Simulation summary

With transition-state theory on rev-vdW-DF2//r2SCAN+rVV10, we obtain for the etch step *ReF4 + *F → ReF5(g) (the Re is an adatom, and takes F from the terrace) on Re(0001) with 3.8 F/nm² on the terrace (1.05 nm² cell) (remark: not checked against measurements; the products lie above the transition state) a lg(k/s⁻¹) for passage over the barrier at 25 °C of -2.9, a lg(k/s⁻¹) for passage over the barrier at 250 °C of 3.5 and a lg(k/s⁻¹) for passage over the barrier at 600 °C of 6.9.
Calculations on a C atom (in C12H13Ru; bonded to 2 C and Ru, and to Ru of the surface) of reacted (benzene)(1,3-cyclohexadiene)ruthenium (split into C12H13Ru (on Al and Ru) and H (on Ru)) on bare RuAl(110) (coverage 1.00 per nm²) with RPBE ΔSCF on r2SCAN+rVV10 geometries (remark: not checked against measurements; other products may be lower) yield a core-level C 1s binding-energy shift (relative to C bonded to H, 2 C and Ru in gaseous Ru(C6H6)(chd), C-C 1.42 to 1.43 Å, C-Ru 2.13 Å, after adding the adsorbate-free surface's work function) of -0.88 eV.